## Au4MgO8PtSc2(62-1) slab (C2/m)
DFT (r2SCAN) results
remark: may be polar
surface energy: 1.20 J m-2

## K2PbSnCl6 (P21/c), (001) surface
r2SCAN+rVV10 results
surface energy: 0.22 J m-2